Computed values

Task: estimate the BEEF-vdW, on RPBE's structures result for a Fe₂CoRu(110) slab [Fm3̄m, no. 225] (slab: large).
Answer: adsorption energy of N by BEEF-vdW -0.97 eV, adsorption energy of O by BEEF-vdW -0.70 eV and adsorption energy of N less that of O by BEEF-vdW -0.27 eV